Computed values

Q: What does GGA-PBEsol give for Ge₂TiTe₄ (C2/m, No. 12)?
A: The average volume per atom is 26.8 Å3/atom.

Task: estimate the GFN1-xTB (tight binding) result for Ti₂SnPtS₈ (P2/m, No. 10) (+1% biaxial strain parallel to (001)) (remark: doubtful: it relaxed to a cell whose proportions differ from the given one's by over 8%).
Answer: average volume per atom 16.8 Å3/atom